SiC (space group F-43m, no. 216), Be substituting for Si at the Si core of a 90° Shockley partial, Burgers vector 1/6⟨112⟩, line along ⟨110⟩, glide plane (111), core structure: glide set, with the double-period reconstruction, one defect per 12.3 Å of line; r²SCAN; distance from Be to its nearest atom (in the bulk, charge -1) 1.83 Å; Löwdin charge of Be (in the bulk, charge -1) 1.49 e; Hirshfeld moment of Be (in the bulk, charge -1) 0.05 μB
Si (space group Fd-3m, no. 227), substitutional Be on the Si site at a perfect screw dislocation, Burgers vector 1/2⟨110⟩, line along ⟨110⟩, core structure: glide set, reconstructed with a double period, one defect per 15.4 Å of line; r²SCAN; distance from Be to its nearest atom (at the core, charge -1) 2.23 Å; Löwdin charge of Be (at the core, charge -1) 1.34 e; Hirshfeld moment of Be (at the core, charge -1) 0.11 μB; distance of its best site from the core's centre (charge -1) 3.8 Å; excess Voronoi volume of its best site in the clean core (charge -1) 1.9 %